First-principles data

We ran r2SCAN on UZrTe8 (P4/mcc) and found that its calculated density is 6.51 g/cm3, its formation energy with respect to competing phases is 64 meV atom⁻¹, its cohesive energy of the solid is 3.55 eV per atom and its DOS(EF) is 0.22 per eV per atom. We ran r2SCAN on Co2 I1 La2 (P6_3/mmc) and found that its calculated density is 6.54 g/cm3, its formation energy with respect to competing phases is -45 meV atom⁻¹, its cohesive energy of the solid is 4.33 eV per atom and its DOS(EF) is 0.56 per eV per atom. We ran r²SCAN+rVV10 on Cd1 Ge1 N2 (I-42d) and found that its calculated density is 6.83 g/cm3, its formation energy with respect to competing phases is 9 meV atom⁻¹ and its cohesive energy of the solid is 3.90 eV per atom. Experimentally, La1 O4 P1 (monazite, P21/c) has a density of 5.08 g/cm³ (calculated from cell). When La1 O4 P1 (Cmcm) is calculated with r2SCAN, the calculated density is 4.62 g/cm3, the formation energy with respect to competing phases is 25 meV atom⁻¹ and the cohesive energy of the solid is 6.39 eV per atom. In the lab, H1 Li1 S1 (P42/mmc) shows a density of 1.38 g/cm³. We ran r2SCAN on H1 Li1 S1 (P2_13) and found that its calculated density is 1.37 g/cm3 and its cohesive energy of the solid is 3.06 eV per atom. When I5 K4 Tl1 (C222_1) is calculated with PBE, the calculated density is 3.58 g/cm3, the formation energy with respect to competing phases is 17 meV atom⁻¹ and the cohesive energy of the solid is 2.53 eV per atom. We ran r2SCAN on Ba1 Ge1 Zn1 (P-6m2) and found that its calculated density is 5.54 g/cm3, its formation energy with respect to competing phases is 5 meV atom⁻¹, its cohesive energy of the solid is 3.05 eV per atom and its DOS(EF) is 0.24 per eV per atom. We ran r²SCAN+D4 on ordered Bi2Se1.5S1.5 (Pmc2_1) and found that its calculated density is 7.24 g/cm3 and its formation energy with respect to competing phases is 12 meV atom⁻¹. Experimentally, Cu2Sb (P4/nmm) has a density of 8.42 g/cm³ (cuprostibite, calculated from cell, natural mineral, X-ray). When cuprostibite (Cu2Sb) is calculated with r²SCAN+D4, the calculated density is 8.67 g/cm3 and the DOS(EF) is 0.263 per eV per atom. We ran r2SCAN on Co9 Ga8 In2 (P4/mmm) and found that its calculated density is 9.10 g/cm3, its cohesive energy of the solid is 3.82 eV per atom and its DOS(EF) is 0.371 per eV per atom. We ran r2SCAN on Gd1 Na1 Pb2 Te4 (I4/mmm) and found that its calculated density is 6.83 g/cm3, its formation energy with respect to competing phases is 28 meV atom⁻¹ and its cohesive energy of the solid is 3.48 eV per atom. When Co1 Fe1 O5 V1 (C2/c) is calculated with r²SCAN+U, the calculated density is 4.21 g/cm3 and the formation energy with respect to competing phases is 35 meV atom⁻¹.